DFT results

With MACE-MPA-0 (machine-learned potential), we obtain for Sn2S3Se [Imm2, no. 44] a formation energy of -0.38 eV per atom.
Calculations on Sn2SSe3 [P-3m1] (+1% biaxial strain in the (0001) plane) with LDA (VWN) yield a calculated band gap of 0.58 eV.